DFT results

Crystal, Space group, Case, Method, Remark, Result
Mg3CdTe4, P-43m, "As on Te's site, an ordered alloy", DD-RSH-CAM, a charge may not be stable; this method missed its lab check on levels, full width at half maximum of the emission band at 300 K for electron capture at charge 0 0.37 eV
GeTe, "R3m, No. 160", "polar rhombohedral structure, in tension along [10-11], other stresses relaxed", r2SCAN, -, dilatation at 1% applied strain in tension 0.7 %; dilatation at 2.5% applied strain in tension 1.6 %; dilatation at 5% applied strain in tension 3.0 %; dilatation at 7.5% applied strain in tension 4.3 %; dilatation at 10% applied strain in tension 5.7 %; dilatation at 12.5% applied strain in tension 7.6 %
zinc-blende GaAs, "F-43m, No. 216", "Mg_Ga–S_As complex, charge 0, C3v symmetry, local vibrational mode: the highest of 2, shared by the defect's Mg and S", PBEsol at r²SCAN's lattice, -, "harmonic vibrational frequency (64-site supercell, single k-point) 322 cm-1"
polar orthorhombic (Pca21) Hf0.5Zr0.5O2 with Sn on 6.25% of the cation sites, -, "(111) film at +2% biaxial strain, one quasi-random Hf15Zr15Sn2O64 cell, uniform polarization reversal with the polar and spacer layers swapping roles", PBEsol, not checked against measurements; another path to the same state is lower, ferroelectric switching energy barrier 51.5 meV per formula unit
reaction Ni(acac)2* → Ni(acac)* + acac* on Ni/Si-terminated NiSi(111) precovered with 5.2 Cl per nm², -, "1.54 nm² cell, acac: acetylacetonate", harmonic transition-state theory on rev-vdW-DF2, "this method missed its lab check on clean surfaces' barriers; the layer rearranges into a higher form than its reference, and a lower one may exist; the search may have missed a lower arrangement of the layer; a lower path may have been missed; the saddle is mainly another motion than the bond's breaking; may be too fast, as any rise to the separated fragments isn't counted; DFT didn't follow the whole path", log10(k_f/s⁻¹) at 200 °C 9.3; log10(k_f/s⁻¹) at 300 °C 10.0; log10(k_f/s⁻¹) at 400 °C 10.5
zinc-blende InP, -, "P_In–P_In complex, charge -1, spin 1/2, about C1 symmetry, nucleus: P with 3 P at 2.22 to 2.26 Å, part of the defect, 4.81 Å from the atom with the most spin", DD-PBE0 on HSE06 geometries, this charge is never the stable one, Voronoi spin population of the atom 0.004 electrons
amorphous 1:2:1 indium-gallium-zinc oxide, -, "Ga atom (with a share of the trapped electrons; neighbours O at 1.84, 1.85 and 2.04 Å; nearest metal In at 2.71 Å; 2.52 Å from the defect) at interstitial H (charge -1; as a hydroxyl; nearest metals Ga at 2.4 Å, Ga at 2.5 Å, In at 3.1 Å, Ga at 3.3 Å and Ga at 3.3 Å)", HSE06 ΔSCF on r²SCAN geometries, "not checked against measurements; a learned potential made the glass; metals trap two of the electrons, and in HSE06 such forms are almost never as stable as charge +1; includes a lasting rearrangement of the glass; without the cell's charged background, about 0.2 eV higher per unit of positive charge", Ga 2p BE shift vs. mean Ga BE of the defect-free film -0.51 eV
InGaZnO4 (R3m) with Nb on 4% of the Ga sites (4.9×10²⁰ cm⁻³), -, "crystal with Ga and Zn in separate layers, periodic array of neutral dopants, at the undoped r2SCAN lattice, site symmetry m, no spin-orbit coupling", LAK on r²SCAN geometries, not checked against measurements; the Fermi level is uncertain, E_F − E_CBM 1.081 eV